Simulation summary

WSi2C3 in I-4m2
functional: DFT-PBEsol
density of electronic states g(E) within roughly 0.2 eV on either side of the Fermi level: 0.542 states/eV per atom

YScTe in P4/nmm
functional: DFT-r2SCAN
density of electronic states g(E) within roughly 0.2 eV on either side of the Fermi level: 0.880 states/eV per atom

Ag3Zn3In in P6_3/m, (0001) surface, t_film = 7.0 Å
functional: DFT-PBEsol
remark: doubtful
density of electronic states g(E) within roughly 0.2 eV on either side of the Fermi level: 0.319 states/eV per atom

RhPt5Pd4 in P4/mmm
functional: N12
density of electronic states g(E) within roughly 0.2 eV on either side of the Fermi level: 1.901 states/eV per atom

CaPtGeSi2 in I4mm, (1 0 0) surface, t_film = 10.7 Å
functional: DFT-r2SCAN
density of electronic states g(E) within roughly 0.2 eV on either side of the Fermi level: 0.322 states/eV per atom

RhPt2B in Pmmn, (100) surface, 4.2 Å film
functional: r²SCAN+SOC
density of electronic states g(E) within roughly 0.2 eV on either side of the Fermi level: 1.089 states/eV per atom

ScZrPSe in R3m, (11-20) surface, 9.2 Å film
functional: DFT-HSE06
density of electronic states g(E) within roughly 0.2 eV on either side of the Fermi level: 0.410 states/eV per atom

LaNiGe in P63/mmc, (11-20) surface, 6.2 Å film
functional: DFT-PBEsol
density of electronic states g(E) within roughly 0.2 eV on either side of the Fermi level: 1.116 states/eV per atom